First-principles data

According to r²SCAN+rVV10, a single Rh adatom on clean InP(110) (remark: this method missed its lab check on metal adatoms; one such structure, met by chance) has an adsorption energy relative to the gas-phase atom after incorporation into or restructuring of the surface of -4.808 eV.